DFT results

formula  system  theory  remark  indium-115 quadrupolar coupling C_Q [MHz]  asymmetry parameter η of the electric field gradient tensor
am-InGaZnO₄  In atom (bonded to 6 O; to 5 O without the defect; 3.73 Å from the defect) at interstitial H (charge +1; as a hydroxyl; nearest metals Ga at 2.4 Å, Zn at 2.4 Å, Zn at 2.5 Å, Zn at 2.8 Å and Ga at 2.9 Å)  r2SCAN  such values missed their lab check, which had only other elements; a learned potential made the glass  316  0.68